Calculated properties

formula; system; method; remark; Fermi level above the amorphous Hf₀.₅Zr₀.₅O₂ VBM at which charge states +1 and 0 have equal formation energy [eV]
vacant O site near the boundary between non-crystalline Hf₀.₅Zr₀.₅O₂ and non-crystalline SiO₂; 3.1 Å from interface 1 in a-SiO₂, coordinated by 2 Si; TASK; "one site in one model; a metastable level in HSE06; a nearby site is lower; a lower state of another sort isn't counted; the same calculation in HSE06 missed its lab check"; 2.10